- Ru<sub>3</sub>NbTaTi (Pmm2, no. 25): r²SCAN E<sub>form</sub> -0.48 eV/atom
- barium titanium oxide (BaTiO<sub>3</sub>) (Cmcm, no. 63), at 4 gigapascals: HSEsol calculated VBM–CBM gap 3.26 eV; vs measured: BaTiO3 (perovskite, P4mm) at ambient pressure: band gap = 3.3 eV (approximate)